Compound & Symmetry & System & Functional & Remark & Result \\
\hline
TaAs & I41md & free-standing 1.17 nm thick (001) film, 8 atomic layers, unlike faces with the top one Ta-terminated, with 8.4 F atoms/nm² adsorbed in an ordered layer on the top face, 300 K, current along the more conductive in-plane <100> axis & r2SCAN meta-GGA & not checked against measurements; for the clean film: a lower magnetic state may have been missed; for the clean film: magnetic here, unlike the bulk, perhaps spuriously & ballistic conductance ratio G/G_clean (same crystallographic direction) 1.46 \\
InGaZnO4 & - & recoiling O atom, layered, Ga/Zn-ordered structure, axes b < a < c, bonded to 3 In and 1 Zn, 182-atom cell at 0 K, kicked about 3° off [100], 60° from pointing at a bonded neighbour, on a line that passes 0.9 Å from the In atom 3.9 Å ahead, one trajectory after a recoil of 14.3 eV & r2SCAN molecular dynamics & - & time to peak potential energy 121.4 fs; recoil atom displacement at peak potential energy 4.04 Å; Ga–Ga distance of closest approach in the simulation cell 3.01 Å; minimum Ga–In distance reached in the cell 3.40 Å; minimum Ga–O distance reached in the cell 1.75 Å; minimum Ga–Zn distance reached in the cell 2.82 Å \\